{"compound": "tetragonal AgCuMgSe₄Si", "space_group": "I4̄, no. 82", "method": "DFT-PBEsol", "C13 [GPa]": 52.99, "C33 [GPa]": 73.38, "C44 [GPa]": 26.05, "ν_H": 0.361, "longitudinal sound velocity v_l (polycrystalline) [km/s]": 4.239, "S-wave velocity of the polycrystalline material [km/s]": 1.977}
{"compound": "rhombohedral AsCaClZn", "space_group": "R3̄m, no. 166", "method": "rVV10", "C13 [GPa]": 20.79, "C33 [GPa]": 36.82, "C44 [GPa]": 16.29, "ν_H": 0.258}
{"compound": "NaLi2SbBr6", "space_group": "R-3", "method": "DFT-PBEsol", "C13 [GPa]": 6.88, "C33 [GPa]": 16.16, "C44 [GPa]": 5.72, "ν_H": 0.258, "longitudinal sound velocity v_l (polycrystalline) [km/s]": 2.557, "S-wave velocity of the polycrystalline material [km/s]": 1.461}
{"compound": "rhombohedral BaCuIrNi", "space_group": "R3m, no. 160", "method": "DFT-PBEsol", "C13 [GPa]": 23.91, "C33 [GPa]": 129.7, "C44 [GPa]": 10.19, "ν_H": 0.336}